Calculations on MnMoTa2 [Pmma] with r2SCAN yield a resistivity times mean free path along worst axis of 12.8 ×10⁻¹⁶ Ω m².
Calculations on Al6Mn6Sc [Imm2] with r2SCAN yield a resistivity times mean free path along worst axis of 42.6 ×10⁻¹⁶ Ω m².
With r2SCAN, we obtain for IrPdSbO6 [P-31c] a resistivity times mean free path along worst axis of 69.6 ×10⁻¹⁶ Ω m² and a spin polarisation of current of 100 %.
Calculations on Ni3Pd4 [C2/m] with r2SCAN yield a resistivity times mean free path along worst axis of 10.2 ×10⁻¹⁶ Ω m² and a spin polarisation of current of 45 %.
Calculations on Sr3RhAu [P21/c] with r2SCAN yield a resistivity times mean free path along worst axis of 60.9 ×10⁻¹⁶ Ω m².
Calculations on In12Ag7Ba2 [P-6] with r2SCAN yield a resistivity times mean free path along worst axis of 27.9 ×10⁻¹⁶ Ω m².
With r2SCAN, we obtain for scandium [R-3m] a resistivity times mean free path along worst axis of 82.0 ×10⁻¹⁶ Ω m².
With r2SCAN, we obtain for GaAu2Mg3Ca2 [Cm] a resistivity times mean free path along worst axis of 26.1 ×10⁻¹⁶ Ω m².
With r2SCAN+rVV10, we obtain for BiAu3Ba [C2/m] a resistivity times mean free path along worst axis of 87.7 ×10⁻¹⁶ Ω m².
Calculations on Ni6Zr3Ge5 [Pmmn] with r2SCAN yield a resistivity times mean free path along worst axis of 56.4 ×10⁻¹⁶ Ω m².
Calculations on Al2Zn2Ti3 [Cmmm] with r2SCAN yield a resistivity times mean free path along worst axis of 55.9 ×10⁻¹⁶ Ω m².
With r2SCAN, we obtain for AgLa3N3 [P4/mmm] a resistivity times mean free path along worst axis of 44.8 ×10⁻¹⁶ Ω m².
Calculations on Zn2PdLa2 [C2/m] with r2SCAN yield a resistivity times mean free path along worst axis of 27.5 ×10⁻¹⁶ Ω m².
With r2SCAN, we obtain for La2NiRh2 [Cmce] a resistivity times mean free path along worst axis of 33.2 ×10⁻¹⁶ Ω m².
With r2SCAN, we obtain for Zn5Cu3La2 [P-4m2] a resistivity times mean free path along worst axis of 23.9 ×10⁻¹⁶ Ω m².
Calculations on SrRh2Sn [P63/mmc] with r2SCAN yield a resistivity times mean free path along worst axis of 28.5 ×10⁻¹⁶ Ω m².